At the r2SCAN level, La-for-Ni substitution at the NiSi/Si interface, NiSi(100) ∥ Si(111) (areal density 1.3 × 10¹⁴ cm⁻²) (remark: another sort of site lies lower; an idealized interface; this method failed its lab check) shows a Schottky barrier height for electrons, φ_Bn of 0.24 eV and a valence-band Schottky barrier of 0.53 eV.